Calculated properties

Within r2SCAN+U, LiNd₃CuHf(SO₄)₄(TeO₃)₄ (P1, no. 1) is found to have an energy above competing phases of 22 meV/atom.
Within r²SCAN, Bi7O8(SO4)3 (P1) (remark: with spin-orbit coupling) is found to have an energy above competing phases of 31 meV/atom.
niobium pentoxide (Nb₂O₅) (Pnma, no. 62) was studied in r²SCAN, where its energy above competing phases equals 37 meV/atom.
Within r²SCAN, gadolinium titanium tantalate (GdTiTaO₆) (P2₁/c, no. 14) is found to have an energy above competing phases of 9 meV/atom.
TiSi₂N₄ (P3̄m1, no. 164) was studied in r²SCAN, where its energy above competing phases equals 101 meV/atom.
AlMo3Si2(NH)2(OH)N6 (Cm) was studied in r2SCAN+D4, where its energy above competing phases equals 54 meV/atom.
Within r²SCAN, Ca2Zr3Ge4 (P41212) is found to have an energy above competing phases of 48 meV/atom and a states at Fermi level of 0.52 per eV per atom.
Mg2As2O7 (C2) was studied in r²SCAN, where its energy above competing phases equals -5 meV/atom.
MgIn2Se2S2 (Imma) was studied in r2SCAN+rVV10, where its energy above competing phases equals 33 meV/atom and its cohesive energy equals 3.62 eV/atom.
WFeGe (F-43m) was studied in r²SCAN (remark: with spin-orbit coupling), where its energy above competing phases equals 93 meV/atom.
Al₂N (R3m, no. 160) was studied in r²SCAN, where its energy above competing phases equals 93 meV/atom and its states at Fermi level equals 0.12 per eV per atom.
Na₃SbO (Cmc2₁, no. 36) was studied in r2SCAN+rVV10, where its energy above competing phases equals 37 meV/atom.
Within r²SCAN, niobium dioxide (NbO₂) (P2₁/c, no. 14) is found to have an energy above competing phases of 53 meV/atom and a states at Fermi level of 0.07 per eV per atom.
CsCu5AuP2 (P4/mmm) was studied in r²SCAN, where its energy above competing phases equals 17 meV/atom and its states at Fermi level equals 0.33 per eV per atom.
Within r²SCAN, KBaBiSnO6 (F-43m) (remark: with spin-orbit coupling) is found to have an energy above competing phases of 43 meV/atom.
Zr₂Au₂C (P3̄m1, no. 164) was studied in r²SCAN (remark: with spin-orbit coupling), where its energy above competing phases equals 122 meV/atom.